[r²SCAN+D3(BJ)-ATM] Ag2B2SSe3 [C2] (remark: doubtful: it includes the strain energy of another functional's geometry): formation enthalpy = -0.19 eV atom⁻¹
[PBEsol] Ga4AlAs5 [I-4m2]: formation enthalpy = -0.34 eV atom⁻¹
[PBEsol] intermetallic Mg2YPd2 [I4/mmm]: formation enthalpy = -0.59 eV atom⁻¹
[SevenNet-0 (machine-learned potential)] InZr4O2S [P-6m2]: formation enthalpy = -1.56 eV atom⁻¹
[r²SCAN+rVV10] intermetallic Fe4PdPt3 [I4/mmm]: formation enthalpy = -0.29 eV atom⁻¹
[vdW-DF3-opt1] ordered Mg0.25Hg0.5Zn0.25Te [R3m] (remark: doubtful: it includes the strain energy of another functional's geometry): formation enthalpy = -0.34 eV atom⁻¹
[HSE06] mercury indium lead bromide (HgIn2PbBr4) [C2/m]: formation enthalpy = -0.77 eV atom⁻¹
[PBEsol] BaSrRhNiO6 [F-43m]: formation enthalpy = -1.63 eV atom⁻¹
[LDA] hafnium silicate [I4_1/amd]: formation enthalpy = -3.63 eV atom⁻¹; vs measured: formation enthalpy = -2050.6 kJ/mol (hafnon (zircon structure), 298 K, drop solution calorimetry)
[r2SCAN] ScRhTe [F-43m]: formation enthalpy = -1.21 eV atom⁻¹
[LDA] Ta3Ti3C4N2 [P4mm] (remark: doubtful: it includes the strain energy of another functional's geometry): formation enthalpy = -1.16 eV atom⁻¹
[r2SCAN] ordered FrNaTe0.5Se0.5 [Imma]: formation enthalpy = -1.23 eV atom⁻¹
[PET-OMAD-S (machine-learned potential)] InCdAsS [R3m]: formation enthalpy = -0.40 eV atom⁻¹
[PBEsol] intermetallic Zr2RuIn [P4/mmm]: formation enthalpy = -0.44 eV atom⁻¹
[PBEsol] intermetallic Fe3Mo3Pt2 [R32]: formation enthalpy = -0.04 eV atom⁻¹
[SG4] intermetallic SrCu2Sn2 [C2/m]: formation enthalpy = -0.40 eV atom⁻¹
[vdW-DF3-opt2] strontium lanthanum palladium phosphide (SrLaPd2P2) [P-3m1]: formation enthalpy = -1.20 eV atom⁻¹
[LDA] Hg6SeS5 [P1]: formation enthalpy = -0.26 eV atom⁻¹
[PET-OMat-S (machine-learned potential)] CdHfNAs [R-3m]: formation enthalpy = -0.78 eV atom⁻¹
[optPBE-vdW] ZnPbF6 [R-3]: formation enthalpy = -2.19 eV atom⁻¹
[BEEF-vdW] intermetallic HfZrMoAu [F-43m]: formation enthalpy = -0.23 eV atom⁻¹
[PBEsol] intermetallic TiNiCuIn [F-43m]: formation enthalpy = -0.28 eV atom⁻¹
[r2SCAN] intermetallic FeGa [Cmcm] (remark: not the ground state): formation enthalpy = 0.05 eV atom⁻¹
[rMS-RPBEl] ordered Cd0.4Hg0.4Zn0.2S [R3m] (remark: doubtful: it includes the strain energy of another functional's geometry): formation enthalpy = -0.36 eV atom⁻¹